DFT results

Compound, System, Method, Sc partial atomic charge (Hirshfeld) [e], Hirshfeld charge of each OEt ligand [e], Hirshfeld atomic spin population of scandium, Hirshfeld spin population on each ethoxo ligand
gaseous Sc(OEt)3⁻, "doublet, anion of: triethoxoscandium", ωB97X-D3(BJ), 0.14, -0.38, 0.94, 0.02